DFT results

According to SCAN+rVV10, a (110)-oriented surface of rhodium aluminum germanide RhAl₄Ge (I4₁/amd) (8.4 Å thick layer) has a workfunction of 4.42 eV. At the r²SCAN+rVV10 level, a (101̄0)-oriented surface of Ca₂Cu₃Zn intermetallic (P6₃/mmc) (9.2 Å thick layer) shows a workfunction of 2.72 eV. According to r2SCAN, a (001)-oriented surface of Mg₅MnPt₆ intermetallic (Immm) (18.7 Å thick layer) has a workfunction of 4.09 eV. At the r2SCAN level, a (010)-oriented surface of hafnium niobium vanadium nitride Hf₂NbVN₄ (Cm) (4.7 Å thick layer) shows a workfunction of 3.55 eV. At the r2SCAN level, a (101̄0)-oriented surface of scandium copper silicide Sc₃Cu₄Si₂ (P6̄2m) (21.9 Å thick layer) shows a workfunction of 3.45 eV. At the r²SCAN+rVV10 level, a (010)-oriented surface of CoPt₂Ni₃ intermetallic (Cm) (7.9 Å thick layer) shows a workfunction of 4.74 eV. At the HSE06 level, a germanium-for-antimony substitution in a sheet of Bi₄Sb₂SeTe₈ (1 of 4 replaced) shows a workfunction of 5.37 eV. At the PBEsol level, the (100) surface of CaIr2SiGe (I4mm) (4.1 Å film) shows a workfunction of 4.44 eV. At the r2SCAN level, a (110)-oriented surface of RhZn₈ intermetallic (I4/mmm) (11.5 Å thick layer) shows a workfunction of 4.34 eV. According to r2SCAN, a (110)-oriented surface of Ti₃VCo₄ intermetallic (P4/mmm) (8.3 Å thick layer) (remark: doubtful) has a workfunction of 4.19 eV. According to HSE06, the (010) surface of Ta2Rh3 (Fdd2) (6.6 Å film) has a workfunction of 4.48 eV. According to HSE12s, the (010) surface of Zr2CoSi2 (C2/m) (7.7 Å film) has a workfunction of 4.17 eV. According to r²SCAN+rVV10, a (101)-oriented surface of Nb₂Co intermetallic (I4/mcm) (3.8 Å thick layer) has a workfunction of 4.09 eV. According to rMS-RPBEl, a (100)-oriented surface of SrZnGa₂Sn intermetallic (Imm2) (8.9 Å thick layer) has a workfunction of 3.69 eV. According to HSE12, a (010)-oriented surface of yttrium scandium germanide YScGe₂ (Pmc2₁) (11.1 Å thick layer) has a workfunction of 3.53 eV. According to HISS, the (001) surface of Fe4Pd4Ni (I4/mmm) (5.4 Å film) (remark: doubtful: the run may have ended in a false, metastable or unconverged electronic or spin state) has a workfunction of 4.12 eV.